Computed values

Crystal & Symmetry & Theory & rms displacement of Pr along the a axis at 298 K [Å] & b-axis RMS displacement of Pr at 298 K [Å] & rms displacement of Pr along c at 298 K [Å] & rms displacement of B along the a axis at 298 K [Å] & b-axis RMS displacement of B at 298 K [Å] & rms displacement of B along c at 298 K [Å] \\
\hline
PrB$_{2}$O$_{4}$Cl & P$\bar{1}$, No. 2 & DFT-r2SCAN & 0.073 & 0.073 & 0.084 & 0.069 & 0.071 & 0.102 \\